With r2SCAN+rVV10, we obtain for bare ZrN(100) following chlorine adsorption, 4.8 × 10¹⁴ cm⁻² Cl added (0.84 nm² cell) an electron work function of 5.57 eV and a modification-induced work function change, ΔΦ of 3.29 eV.
With rev-vdW-DF2, we obtain for an adlayer of IrCp on Ir(100) (1.86 nm² cell) a work function of the adsorbate-covered surface at 0.5 per nm² of 5.01 eV, an average QTAIM (Bader) charge per adsorbate at 0.5 nm⁻² of 0.31 e, a work function of the adsorbate-covered surface at 1.1 per nm² of 4.47 eV, an average QTAIM (Bader) charge per adsorbate at 1.1 nm⁻² of 0.25 e, a work function of the adsorbate-covered surface at 1.6 per nm² of 4.18 eV and an average QTAIM (Bader) charge per adsorbate at 1.6 nm⁻² of 0.19 e.
With RPBE on rescaled r2SCAN geometries, we obtain for an unsupported (100) film with a thickness of 1.05 nm, made of Al1 Os1 (space group Pm-3m) (7 atomic layers, both faces Al-terminated) (remark: this method missed its lab check on elements' work functions) a Φ of 3.02 eV.
Calculations on an unsupported (111) film with a thickness of 0.42 nm, made of Os1 Si1 (space group Pm-3m) (5 atomic layers, both faces Si-terminated) with r2SCAN meta-GGA (remark: this method missed its lab check on elements' work functions) yield a Φ of 5.39 eV.